Computed values

We ran r²SCAN on V3Ni5 (space group Cmmm) and found that its shear elastic modulus is 89.4 GPa, its Young's modulus E is 235 GPa, its Poisson's ratio is 0.31, its crystallographic density D<sub>x</sub> is 8.17 g/cm^3, its inverse volume compressibility is 208 GPa and its A^U is 1.7.
When Sc4HfAl3 (space group P4/mmm) is calculated with r²SCAN, the shear elastic modulus is 46.2 GPa, the Young's modulus E is 117 GPa, the Poisson's ratio is 0.26, the crystallographic density D<sub>x</sub> is 4.50 g/cm^3, the inverse volume compressibility is 81.8 GPa and the A^U is 5.6.
We ran r²SCAN on Hf3NbZn8 (space group R3m) and found that its shear elastic modulus is 74.7 GPa, its Young's modulus E is 188 GPa, its Poisson's ratio is 0.26, its crystallographic density D<sub>x</sub> is 10.1 g/cm^3, its inverse volume compressibility is 129 GPa and its A^U is 0.01.
When TaNiB<sub>2</sub> (tantalum nickel boride) (space group Pnma, no. 62) is calculated with r²SCAN, the shear elastic modulus is 197 GPa, the Young's modulus E is 486 GPa, the Poisson's ratio is 0.23, the crystallographic density D<sub>x</sub> is 11.5 g/cm^3, the inverse volume compressibility is 302 GPa and the A^U is 0.13. In the lab, TaNiB2 (phase not stated) shows a density of 10.1 g/cm³.
We ran r²SCAN on ilmenite NaSbO<sub>3</sub> and found that its shear elastic modulus is 41.9 GPa, its Young's modulus E is 108 GPa, its Poisson's ratio is 0.29, its crystallographic density D<sub>x</sub> is 4.94 g/cm^3, its inverse volume compressibility is 74.1 GPa and its A^U is 1.9. Measurements on it find a density of 4.95 g/cm³ (brizziite, calculated from X-ray cell).
When silver jarosite (AgFe<sub>3</sub>(SO<sub>4</sub>)<sub>2</sub>(OH)<sub>6</sub>) is calculated with r2SCAN+U, the shear elastic modulus is 39.5 GPa, the Young's modulus E is 98.4 GPa, the Poisson's ratio is 0.25, the crystallographic density D<sub>x</sub> is 3.67 g/cm^3, the inverse volume compressibility is 61.7 GPa and the A^U is 0.39. As measured, it has a density of 3.66 g/cm³ (argentojarosite, X-ray density).
When CuCr<sub>2</sub>(P<sub>2</sub>O<sub>7</sub>)<sub>2</sub> (space group P2<sub>1</sub>/c, no. 14) is calculated with r2SCAN+U, the shear elastic modulus is 55.3 GPa, the Young's modulus E is 131 GPa, the Poisson's ratio is 0.19, the crystallographic density D<sub>x</sub> is 3.29 g/cm^3, the inverse volume compressibility is 67.6 GPa and the A^U is 0.75.
When YCu<sub>4</sub>Al<sub>8</sub>Si (yttrium copper aluminum silicide) (space group I4/mmm, no. 139) is calculated with r²SCAN, the shear elastic modulus is 70.4 GPa, the Young's modulus E is 174 GPa, the Poisson's ratio is 0.23, the crystallographic density D<sub>x</sub> is 4.30 g/cm^3, the inverse volume compressibility is 108 GPa and the A^U is 0.06.
We ran r2SCAN+rVV10 on In<sub>2</sub>SiF<sub>6</sub> (space group Fmmm, no. 69) and found that its shear elastic modulus is 7.6 GPa, its Young's modulus E is 20.2 GPa, its Poisson's ratio is 0.33, its crystallographic density D<sub>x</sub> is 4.35 g/cm^3, its inverse volume compressibility is 17.9 GPa and its A^U is 11.
When the Sc-Mg-Pd-Ga compound ScMgPd<sub>2</sub>Ga<sub>2</sub> (space group P-3m1, no. 164) is calculated with r²SCAN, the shear elastic modulus is 40.0 GPa, the Young's modulus E is 107 GPa, the Poisson's ratio is 0.33, the crystallographic density D<sub>x</sub> is 6.97 g/cm^3, the inverse volume compressibility is 98.7 GPa and the A^U is 0.72.
We ran r²SCAN on GaGe4V20S40 (space group I-4) and found that its shear elastic modulus is 46.4 GPa, its Young's modulus E is 113 GPa, its Poisson's ratio is 0.22, its crystallographic density D<sub>x</sub> is 3.79 g/cm^3, its inverse volume compressibility is 66.5 GPa and its A^U is 0.11.
When C9H8N2O6 (space group P-1) is calculated with r2SCAN+rVV10, the shear elastic modulus is 8.2 GPa, the Young's modulus E is 21.1 GPa, the Poisson's ratio is 0.29, the crystallographic density D<sub>x</sub> is 1.71 g/cm^3, the inverse volume compressibility is 13.4 GPa and the A^U is 7.3.
We ran r²SCAN on Sr4Ag3Al (space group Pmm2) and found that its shear elastic modulus is 11.3 GPa, its Young's modulus E is 30.0 GPa, its Poisson's ratio is 0.32, its crystallographic density D<sub>x</sub> is 4.51 g/cm^3, its inverse volume compressibility is 27.7 GPa and its A^U is 1.6.
We ran r²SCAN on the Ta-Nb-Rh compound Ta<sub>5</sub>Nb<sub>4</sub>Rh<sub>2</sub> (space group C2/m, no. 12) and found that its shear elastic modulus is 70.3 GPa, its Young's modulus E is 190 GPa, its Poisson's ratio is 0.35, its crystallographic density D<sub>x</sub> is 13 g/cm^3, its inverse volume compressibility is 211 GPa and its A^U is 0.09.
When Y<sub>3</sub>Rh<sub>4</sub>B<sub>4</sub>C<sub>3</sub> (space group I4/mmm, no. 139) is calculated with r²SCAN, the shear elastic modulus is 70.0 GPa, the Young's modulus E is 187 GPa, the Poisson's ratio is 0.34, the crystallographic density D<sub>x</sub> is 7.00 g/cm^3, the inverse volume compressibility is 192 GPa and the A^U is 0.98.
We ran r²SCAN on BaAg<sub>2</sub>SiO<sub>4</sub> (space group I222, no. 23) and found that its shear elastic modulus is 29.6 GPa, its Young's modulus E is 80.3 GPa, its Poisson's ratio is 0.35, its crystallographic density D<sub>x</sub> is 6.28 g/cm^3, its inverse volume compressibility is 90.0 GPa and its A^U is 0.52.